Calculated properties

TiSnS$_{2}$Se$_{2}$, two-dimensional structure
functional: DFT (PBEsol)
remark: doubtful
work function: 6.0 eV

(010) orthorhombic ZrTiSi$_{4}$ surface (Amm2, no. 38), 9.0 Å film
functional: DFT (PBEsol)
work function: 4.4 eV

(11$\bar{2}$0) hexagonal tungsten mononitride surface (P6$_{3}$mc, no. 186), 8.7 Å film
functional: DFT (PBEsol)
work function: 4.2 eV
experiment: WN (phase not stated): work function = 5 eV

monoclinic PtPdTe$_{2}$Se$_{2}$ (Pm, no. 6), two-dimensional structure, 2 layers
functional: vdW-DF-cx
remark: doubtful
work function: 5.4 eV

YVAl6 (I4mm), (100) surface, 10.0 Å film
functional: DFT (PBEsol)
work function: 4.1 eV

(11$\bar{2}$0) rhombohedral thallium bismuth sulfide surface (R$\bar{3}$m, no. 166), 6.2 Å film
functional: DFT (PBE)
work function: 4.3 eV

monoclinic Pt$_{2}$SSe$_{3}$ (C2/m, no. 12), two-dimensional structure, 2 layers
functional: PBE+D3(BJ)
work function: 4.6 eV

TiMo2S4 (C2/m), (010) surface, 6.3 Å film
functional: DFT (r2SCAN)
work function: 4.7 eV